Calculated properties

the reaction SiH2I2* → SiHI2* + H* on Ni/Si-terminated NiSi(111) precovered with 2.6 Si per nm², 1.16 nm² cell
functional: rev-vdW-DF2
remark: this method missed its lab check on clean surfaces' barriers; DFT didn't follow the whole path
activation barrier relative to the adsorbed reactant: 0.34 eV
reverse barrier referenced to the products adsorbed separately: 1.07 eV
ETS − E(gas-phase reactant): -0.27 eV

removal of the CH₃C(CH)CHC(CH₂)CH₃ ligand from adsorbed Ru(CH₃C(CH)CHC(CH₂)CH₃) on Ru(0001) to form Ru* + CH₃C(CH)CHC(CH₂)CH₃*
functional: RPBE//rev-vdW-DF2
activation barrier relative to the adsorbed reactant: 0.71 eV

the reaction C2H5* → CH3CH* + H* on Pt(111)
functional: r²SCAN+rVV10//rev-vdW-DF2
remark: the same calculation in rev-vdW-DF2 missed its lab check
activation barrier relative to the adsorbed reactant: 0.64 eV

CH₃C(CH₃)NCCH₂* → CH₃C(CH₂)NCCH₂* + H* on the Si-terminated NiSi₂(111) surface
functional: rev-vdW-DF2
remark: this method missed its lab check
activation barrier relative to the adsorbed reactant: 0.78 eV